Within MN15-L, ZrMoN (#129) (4 GPa) is found to have a density of states within about 0.2 eV of the Fermi energy of 0.389 states/eV per atom.
Within r²SCAN+D3(BJ)-ATM, Zr₂SSe₂Te (#8) (-1% axial strain in the [010] direction) is found to have a density of states within about 0.2 eV of the Fermi energy of 0.068 states/eV per atom, an E_strain of 0.913 meV per atom and an applied uniaxial stress (σ > 0 for tension) of -0.983 GPa.
Within LDA, Cd₃Cu (#25) is found to have a density of states within about 0.2 eV of the Fermi energy of 0.231 states/eV per atom, an average Fermi velocity of 13.11 10⁵ m/s, a Drude ħω_p (rms average over x, y and z) of 8.148 eV and a direction-averaged resistivity scaling figure of merit (ρ0λ) of 10.48 10⁻¹⁶ Ω m².
SrAg₂Ga (#166) (-1.6% axial strain in the [11̄00] direction) was studied in PBEsol, where its density of states within about 0.2 eV of the Fermi energy equals 0.497 states/eV per atom, its average Fermi velocity equals 6.782 10⁵ m/s, its E_strain equals 1.870 meV per atom and its applied uniaxial stress (σ > 0 for tension) equals -1.419 GPa.